Computed values

Q: What does r2SCAN meta-GGA give for CuAu2FrSe2 (C2/m, monoclinic) (+2% uniaxial strain along [010])?
A: The lowest optical phonon at the zone centre (negative if imaginary) is 34.44 cm⁻¹, the mean electronic relative permittivity is 5.295 and the long-wavelength refractive index (mean over directions) is 2.301.

Task: estimate the GGA-PBEsol result for AlGa2Tl2Sb5 (R3m, rhombohedral).
Answer: lowest optical phonon at the zone centre (negative if imaginary) 19.89 cm⁻¹